compound, space group, case, method, remark, mean phonon-defect scattering rate (2 THz) [ns⁻¹], mean phonon-defect scattering rate (3 THz) [ns⁻¹], mean phonon-defect scattering rate (4 THz) [ns⁻¹], mean phonon-defect scattering rate (6 THz) [ns⁻¹], mean phonon-defect scattering rate (8 THz) [ns⁻¹], mean phonon-defect scattering rate (12 THz) [ns⁻¹]
4H-SiC, P6₃mc, "rhenium-on-carbon substitution (Re_C), polytype 4H, site C(k), defect charge +3, Re off-site after relaxation, defect density 1e20 cm^-3, scattering by free carriers excluded", r2SCAN + T-matrix and Boltzmann transport, this method missed its lab check on dopants that give free carriers; the defect's scattering is probably a little low, 5.9, 390, 370, 140, 170, 220